DFT results

third transition state in the aqueous cleavage of the Si-O bond of Si(OH)3-OHf(OH)3 (a cluster model of a silicate of Hf) by acid hydrolysis with H3O⁺, 3 further explicit waters, etchant at 1 mol/L, associative path; at this point: Si-O breaks; ωB97M-V/SMD//B3LYP-D4; Si-O Wiberg bond order (bond to the leaving group): 0.21; intrinsic atomic orbital charge on the central Si: 1.90 e; intrinsic atomic orbital charge on the leaving O: -0.81 e
the intermediate in the aqueous cleavage of the Si-O bond of Si(OSiH3)2F-OSiH3 (a cluster model of SiO2) by OH⁻, 3 further explicit waters, etchant at 1 mol/L, associative path; at this point: adduct; ωB97M-V/SMD//B3LYP-D4; Si-O Wiberg bond order (bond to the leaving group): 0.53; intrinsic atomic orbital charge on the central Si: 1.89 e; intrinsic atomic orbital charge on the leaving O: -1.01 e
transition state 1 of the reaction in which water, aided by H3PO4, splits the Si–O bond of the SiO2 cluster model Si(OH)2F-OSi(OH)3 in aqueous solution, 3 further explicit waters, etchant at 1 mol/L, associative path; at this point: Si-O forms; ωB97M-V/SMD//B3LYP-D4; Si-O Wiberg bond order (bond to the leaving group): 0.71; intrinsic atomic orbital charge on the central Si: 1.97 e; intrinsic atomic orbital charge on the leaving O: -1.02 e; Si-O Wiberg bond order (forming bond): 0.20
the third transition state in the aqueous cleavage of the Si-O bond of Si(OSiH3)3-OH (a cluster model of SiO2) by HF with acetic acid, 3 further explicit waters, etchant at 1 mol/L, its parts already together, associative path; at this point: Si-O breaks; ωB97M-V/SMD//B3LYP-D4; Si-O Wiberg bond order (bond to the leaving group): 0.21; intrinsic atomic orbital charge on the central Si: 1.95 e; intrinsic atomic orbital charge on the leaving O: -0.74 e